According to GGA-PBEsol, L12 TiCo3 (Pm-3m) (remark: doubtful: the cell isn't fully relaxed) has a net spin moment of 0.20 μB/atom.
According to r²SCAN, tetragonal Sc$_4$FeRh$_3$ (100) (I4/mmm, tetragonal) (film 6.7 angstroms in thickness) has a net spin moment of 0.22 μB/atom.
At the GGA-PBEsol level, DyPd2Sn (Fm-3m) shows a net spin moment of 1.20 μB/atom.
According to GGA-PBEsol, a (100) surface slab of Fe$_5$Pt$_5$Pd$_2$ (thickness ≈ 12 Å, indices referred to the ordered cell, Co substituted for the outermost Fe) has a net spin moment of 1.34 μB/atom.
At the SOGGA level, tetragonal Ni$_3$Co$_4$Ru (P4/mmm, tetragonal) shows a net spin moment of 0.93 μB/atom.
At the r2SCAN+rVV10 level, trigonal NaNiO$_6$I (11-20) (P312, trigonal) (film 9.9 angstroms in thickness) shows a net spin moment of 0.11 μB/atom.
According to mBEEF, PrTiGe (P4/nmm) has a net spin moment of 1.58 μB/atom.
At the GGA-PBEsol level, tetragonal LaVNiP$_2$ (100) (I-4m2, tetragonal) (film 7.6 angstroms in thickness) shows a net spin moment of 0.27 μB/atom.